Compound & Symmetry & Functional & Result & experiment \\
\hline
Ba2AlAsSe5 & Pnma, orthorhombic & HSE06 hybrid DFT & calculated E_gap 2.9 eV & - \\
CuCdAlTe3 & Cm, monoclinic & r2SCAN + SOC & spin splitting of the valence band 1 meV; valence-band spin-splitting constant 0.09 eV Å; conduction-band spin splitting 1 meV; linear spin-splitting coefficient of the conduction band 0.11 eV Å & - \\
wurtzite HgTe & - & HSE06 hybrid DFT & calculated E_gap 0.0 eV & HgTe (zincblende, F-43m): band gap 0.0 eV (298 K, zero-gap, direct) \\
CuAsTe & C2/m, monoclinic & r2SCAN meta-GGA & 400–700 nm absorption cross section per volume of a sphere in water in the small-particle limit 20 μm²/μm³; 700–1350 nm absorption cross section per volume of a sphere in water in the small-particle limit 4.6 μm²/μm³ & - \\
Cs2HgH2Br6 & C2/m, monoclinic & r2SCAN+rVV10 & electron effective mass along the b axis 0.35 m₀; electron effective mass me* at 10° from the (001) normal 0.56 m₀; effective mass mn* for electrons 10° away from the a axis 0.70 m₀ & - \\
CaLaRhGa & Amm2, orthorhombic & r2SCAN meta-GGA & 44 component of the elastic stiffness tensor in Voigt notation 26.5 GPa; 55 component of the elastic stiffness tensor in Voigt notation 19.3 GPa; 66 component of the elastic stiffness tensor in Voigt notation 31.3 GPa & - \\
Rb2Rh(CO3)2 & C2/m & r2SCAN meta-GGA & m*_DOS (electrons) 24 m₀; effective conduction band density of states (300 K) 3e+21 cm⁻³; energy separation to the next conduction band of the same spin 0.89 eV; hole effective mass 7.8 m₀; density of states effective mass of holes 13 m₀; effective valence band density of states (300 K) 1.1e+21 cm⁻³ & - \\
SrLa2YIr & P4/mmm, tetragonal & r2SCAN meta-GGA & number of 5d electrons per iridium atom in filled states 8.0; occupied Ir 5d band center relative to the Fermi level -3.13 eV & - \\
La2Ni3Ge5 & Ibam & r2SCAN meta-GGA & plasma frequency 3.18 eV; root-mean-square Fermi velocity 4.47 ×10⁵ m/s; electrical resistivity times electron MFP 23.4 ×10⁻¹⁶ Ω m²; minimum plasma energy ħω_p 2.33 eV; ħω_p (max) 3.75 eV; ρλ product along the best axis 17.2 ×10⁻¹⁶ Ω m² & - \\
Ba3SnTeS4 & Cmcm, orthorhombic & HSE06 hybrid DFT & calculated smallest direct gap 2.79 eV; bandgap calculated with spin–orbit coupling (SOC) 2.60 eV; calculated smallest same-k valence-to-conduction gap with SOC 2.64 eV & - \\
KTiF4 & Pnma & r2SCAN+U & ΔE_hull 0.0 meV atom⁻¹; volumetric mass density 2.91 g cm⁻³ & - \\
Hf5Si3 & P63/mcm, hexagonal & r2SCAN meta-GGA & plasma frequency 2.93 eV; root-mean-square Fermi velocity 4.19 ×10⁵ m/s; electrical resistivity times electron MFP 24.6 ×10⁻¹⁶ Ω m²; minimum plasma energy ħω_p 2.62 eV; ħω_p (max) 3.47 eV; ρλ product along the best axis 18.1 ×10⁻¹⁶ Ω m² & - \\